First-principles data

Q: What does hybrid DFT (HSE06) give for a C atom (bonded to 1 H at 1.09 Å and 3 Si at 1.98 to 2.01 Å; 4.8 Å from the defect's centre; 0.5 Å into the amorphous SiO2 from the interface at the Si face (0001) of 4H-SiC) at interstitial H (charge -1; 5.3 Å into the amorphous SiO2 from the interface at the Si face (0001) of 4H-SiC) in a stack of nitrided SiO2 on the polar faces of 4H-SiC (remark: one small model of the interface; atoms move off their sites)?
A: The intrinsic-atomic-orbital (IAO) charge of C (ground state) is -0.79 e.